Calculated properties

At the r2SCAN meta-GGA level, B6 Be12 Si1 (#156) shows a calculated band gap of 0.00 eV. According to r2SCAN+rVV10, Cu2 Si1 Te3 (#9) has a calculated band gap of 0.40 eV. According to HSE06+D3, CaZrS3 (Pnma) has a calculated band gap of 1.18 eV. At the HSE06 hybrid DFT level, Mg1 N2 O6 (#205) shows a calculated band gap of 6.02 eV. According to HSE06 hybrid DFT, Ag1 B1 S2 (#161) has a calculated band gap of 2.79 eV. At the r2SCAN+rVV10 level, Tl2HgS2 (P-1) shows a calculated band gap of 0.63 eV. At the r2SCANh level, Au3 Ga4 Na1 S8 (#5) shows a calculated band gap of 1.97 eV. At the HSE06 hybrid DFT level, Ca2GeO4 (Pbca) shows a calculated band gap of 5.23 eV. At the HSE06 hybrid DFT level, ordered Hf0.25Zr0.75O2 (#121) shows a calculated band gap of 5.83 eV. According to an optimally tuned hybrid with spin-orbit coupling, Cu12 O16 Ti5 (#197) has a calculated band gap of 4.44 eV. According to r2SCANh, Ga2 P4 Sn1 Zn1 (#82) has a calculated band gap of 1.85 eV. According to HSE06 hybrid DFT, MgHfO2F2 (Cmmm) has a calculated band gap of 6.70 eV. According to HSE06 hybrid DFT, Ce2 O2 Se1 (#164) has a calculated band gap of 2.61 eV. According to DD-r2SCANH with spin-orbit coupling, As3 I5 In2 Zn4 (#35) has a calculated band gap of 2.10 eV. At the r2SCAN+rVV10 level, InIr3S6 (I41/amd) shows a calculated band gap of 0.78 eV. According to r2SCAN+rVV10, Bi1 Ge1 O4 (#88) has a calculated band gap of 0.00 eV. According to HSE06 hybrid DFT, F4 Na1 Tm1 (#143) (remark: 4f levels left out) has a calculated band gap of 9.92 eV. At the DD-r2SCANH level, orthorhombic MgSiN2 shows a calculated band gap of 6.65 eV. In experiments on it, the band gap is 5.6 eV (X-ray emission and absorption). At the HSE06 hybrid DFT level, LiIn4P3TeS (R3m) shows a calculated band gap of 1.13 eV. According to HSE06 with spin-orbit coupling, O4 Pb3 (#55) has a calculated band gap of 1.82 eV. In the lab, O4 Pb3 (red lead, P42/mbc) shows a band gap of 2.14 eV. According to HSE06 hybrid DFT, InAl4As5 (P21) has a calculated band gap of 2.24 eV. At the PBE0 level, B1 Lu1 O3 (#74) shows a calculated band gap of 5.14 eV. At the HSE06 hybrid DFT level, As2 Hf1 S2 (#166) shows a calculated band gap of 0.38 eV. At the HSE06 hybrid DFT level, ordered Ge0.5Si0.5 (#151) shows a calculated band gap of 1.94 eV. When Ge0.5Si0.5 (alloy, amorphous) is measured, the optical gap is 1.45 eV (film, hydrogenated a-Si,Ge:H, about 50 at.% Ge, glow discharge, Tauc plot).